We ran r2SCAN meta-GGA on Sr3Ag11 [Immm] and found that its K_0 is 60 GPa.
When O3PbRb2 [Pnma, orthorhombic] is calculated with r2SCAN meta-GGA, the K_0 is 44 GPa.
We ran r2SCAN meta-GGA on InGa3O6 [Cm] and found that its K_0 is 164 GPa.
When GeMn5 [Cmmm, orthorhombic] is calculated with r2SCAN meta-GGA, the K_0 is 73 GPa.
When La2Pt [R-3m, rhombohedral] is calculated with r2SCAN meta-GGA, the K_0 is 24 GPa.
We ran r2SCAN meta-GGA on BaO5Zr2 [Cmcm, orthorhombic] and found that its K_0 is 146 GPa.
When PrNiZn [P-62m] is calculated with r2SCAN meta-GGA, the K_0 is 81 GPa.
When MgIrZn2 [Cmcm] is calculated with r2SCAN meta-GGA, the K_0 is 92 GPa.